tetragonal Au2MnV (No. 99); r2SCAN meta-GGA; elastic shear modulus: 46 GPa; Young's modulus E: 124 GPa
CaPd3O7 (R-3); r2SCAN+rVV10; elastic shear modulus: 35 GPa; Young's modulus E: 93 GPa
orthorhombic Sn11Pd12ZrY12 (No. 38); r2SCAN meta-GGA; V/N: 21.9 Å³ per atom
C15 ZrZn2 (Fd-3m), (110) surface; r2SCAN meta-GGA; E_vac − E_F: 4.21 eV
YHfN2 (R-3m), dilute O solute; r2SCAN meta-GGA; enthalpy of solution of O substituting for N: -6.02 eV; heat of solution of oxygen on the nitrogen sublattice at the solubility limit: 0.07 eV; volume change per O atom substituting for N: -1.6 Å^3
(01-12)-oriented trigonal AlBe2Co3 surface (No. 164), nonmagnetic calculation; r2SCAN meta-GGA; surface formation energy: 2.88 J/m2
monoclinic IrAl8Ga3O18 (No. 11); HSE06 hybrid DFT; V/N: 9.8 Å³ per atom
trigonal Re3Bi2O12 (No. 164); r2SCAN meta-GGA; K_0: 80 GPa
LiSc5Hf2(AsO4)8 (I-42m), neutral O vacancy, O-rich; r2SCAN meta-GGA; E_form: 1.76 eV
NiPdSb2 (P-3m1); r2SCAN+rVV10; enthalpy of formation: -0.34 eV per atom
trigonal ordered W0.5Mo0.5O3 (No. 143); r2SCAN+U; V/N: 14.4 Å³ per atom
monoclinic potassium lithium tungstate (KLiWO4) (No. 9); HSE06 hybrid DFT; theoretical minimum direct band gap: 6.69 eV; theoretical energy gap including spin-orbit interaction: 6.60 eV